GGA-PBEsol gives AgNiI4 (space group C2) (+4.5% shear strain between [010] and [100]) a net magnetization of 0.0 Bohr magnetons per atom.

PET-OMat-S (machine-learned potential) predicts that ordered Zr0.5Ti0.5N (space group C2/m, No. 12) (-1.5% uniaxial strain along [100]) has an E_strain of 2.398 meV per atom and a uniaxial stress (tension positive) of -4.633 GPa.

HISS gives MnSrBaO4 (space group I4mm, No. 107) a net magnetization of 0.0 Bohr magnetons per atom.

r²SCAN predicts that SnZrSe2S2 (space group P-4, No. 81) (at 3 GPa) has a volume per atom of 27 Å3/atom.

rVV10 predicts that PbRhZrLi (space group F-43m, No. 216) has a volume per atom of 18 Å3/atom.

GGA-PBEsol predicts that VAu3 (space group P63/mmc) has a net magnetization of 0.0 Bohr magnetons per atom.

GGA-PBEsol predicts that ZnCo3Ca2 (space group R-3m, No. 166) has a volume per atom of 16 Å3/atom.

SevenNet-0 (machine-learned potential) predicts that Al2Pd5Yb (space group I4/mmm, No. 139) has a formation enthalpy of -0.9 eV/atom.

Experimentally, AlCuS2 (chalcopyrite, I-42d) has a band gap of 3.5 eV (direct). r²SCAN predicts that AlCuS2 (space group P4_2/m, No. 84) has a calculated bandgap of 3.1 eV.

GGA-PBEsol gives Ga2LaAg3O6 (space group C2/m, No. 12) (+1% uniaxial strain along [100]) a CBM effective mass of 0.40 m_0.

GGA-PBEsol predicts that AlLuC (space group Cmcm, No. 63) has a volume per atom of 15 Å3/atom.

r²SCAN gives Ni2CoNb3Si3 (space group P3m1, No. 156) (+1% biaxial strain in the (0001) plane) a lattice constant a of 3.855 Å, a cell length c of 10.56 Å, a theoretical density of 6.589 g cm⁻³, a mean nearest-neighbour (NN) spacing of 2.381 Å, a minimum first-shell distance around Co of 2.343 Å and a longest center-to-vertex distance in the Co coordination polyhedron of 2.466 Å.

WC gives Co3Ta (space group P6_3/mmc, No. 194) a near-Fermi-level density of states (DOS, window half-width ≈ 0.2 eV) of 0.930 states/eV per atom.

MS-B86bl gives Pb4SO3 (space group P-43m) a formation enthalpy of -0.6 eV/atom.

EAM (force field) gives L12 Co3Ti (+2.4% uniaxial strain along [111], other dimensions held) an E_strain of 5.974 meV per atom and a uniaxial stress (tension positive) of 6.177 GPa.

r2SCAN+rVV10 gives SnMgSSe (space group P6_3mc, No. 186) (on the lattice of CdSnSSe) an onset of the high-absorption region (α ≥ 10/μm) of 2.310 eV, a R(589 nm) of 27.80 %, a 589 nm refractive index of 3.208, an Im(ñ) at 589 nm of 0.256, a 193 nm refractive index of 1.759 and an Im(ñ) at 193 nm of 1.401.